Simulation summary

| Crystal | System | Theory | Remark | min. N-Si bond distance [angstrom] | d_max(N–Si) [angstrom] | Substrate–adsorbate bond distance d(N–Si) [angstrom] |
|---|---|---|---|---|---|---|
| adsorbate-free β-Si₃N₄(0001) | surface N atom (bonded to 2 Si, and to Si of the adsorbate; 0.1 Å below the adsorbate-free surface's top heavy atom) beside reacted SiCl4 (split into Cl3Si (on N and Si) and Cl (on Si)), adsorbate coverage of 0.67 per nm² | r2SCAN+rVV10 | the surface is metastable, as it has a lower form; other products may be lower | 1.77 | 1.80 | 1.71 |